DFT results

Ca5Ge3 (space group I4/mcm, #140), Sb on the Ge site (Sb_Ge) (8-fold site), 1-in-12 replacement
functional: r2SCAN meta-GGA
substitution energy: -1.5 eV

SrPtIn (space group P31m), Pb substituting for In, 1 in 9
functional: r2SCAN meta-GGA
substitution energy: 0.2 eV

TiCoSi (space group P31m, #157), Rh on the Ti site (Rh_Ti), 1-in-9 replacement
functional: r2SCAN+SOC
substitution energy: 0.5 eV

H-phase Ti2AlN, Bi on the Ti site (Bi_Ti), 1-in-16 replacement
functional: GGA-PBEsol
substitution energy: 5.2 eV

cubic BaSnO3 (space group Pm-3m), Lu substituting for Sn, 1 in 8
functional: BEEF-vdW
substitution energy: -3.7 eV

NiAs-type AlP (space group P63/mmc), C substituting for P, 1 in 18
functional: r2SCAN+D3(BJ)
remark: doubtful: it includes the strain energy of another functional's geometry
substitution energy: 2.2 eV

ordered Mg0.5Zn0.5S (space group P-4m2, #115), Ga on the Mg site (Ga_Mg), 1-in-8 replacement
functional: r2SCAN meta-GGA
substitution energy: 3.2 eV

C-type Lu2Si2O7, Se on the Si site (Se_Si), 1-in-6 replacement
functional: AM05
remark: doubtful: it includes the strain energy of another functional's geometry
substitution energy: 8.4 eV

Si (space group P21/m, #11), substitutional P (P_Si) (site 6 of 9), 1-in-36 replacement
functional: AM05
remark: doubtful: it includes the strain energy of another functional's geometry
substitution energy: 0.1 eV

NbWSe3Te (space group P3m1), Br substituting for Te (site 2 of 2), 1 in 6
functional: r2SCAN+rVV10
substitution energy: -0.1 eV

A15 Ta3Au, Mn on the Au site (Mn_Au), 1-in-8 replacement
functional: HSE06 hybrid DFT
substitution energy: 1.2 eV

Ti2NbAl9 (space group I4/mmm, #139), vanadium on the Ti site, 1-in-8 replacement
functional: TM
remark: doubtful: it includes the strain energy of another functional's geometry
substitution energy: 0.5 eV